MgZn2SeTe2 (P3m1) | PBEsol+D3(BJ) | orientationally averaged effective hole mass (harmonic average): 0.247 m0
cubic YGaO3 (#221) | r²SCAN | orientationally averaged effective hole mass (harmonic average): 0.820 m0
triclinic PtS2Cl6 (#2), P = 2 GPa | r2SCAN+D3(BJ) (remark: doubtful) | orientationally averaged effective hole mass (harmonic average): 2.171 m0
rhombohedral CaLa2SnO6 (#148) | r²SCAN | orientationally averaged effective hole mass (harmonic average): 1.325 m0